- V_O+H near the SiO$_2$/4H-SiC polar-face interfaces, 3.1 Å deep in amorphous SiO$_2$ measured from interface 1, SiO$_2$ on the (0001) Si face of 4H-SiC: HISS (remark: one site in one model; the passivant doesn't stay bonded at the defect; the same calculation in HSE06 missed its lab check) (+3/+1) charge transition level above the VBM of 4H-SiC 0.07 eV